Calculated properties

| Crystal | Symmetry | System | Theory | Remark | Result |
|---|---|---|---|---|---|
| RuGa3 | P42/mnm | (001) surface, ending in Ga over Ga, from the bulk band edges | r²SCAN | - | electron affinity (EA) 3.6 eV |
| SnSrS₃ | Pnma, no. 62 | Sr-site Li, in the growth that favours it most | r2SCAN with HSE06 band edges | further charges may be stable | formation energy in the +1 charge state with the Fermi level at the valence band maximum 1.15 eV; formation energy in the -1 charge state with the Fermi level at the valence band maximum 1.77 eV |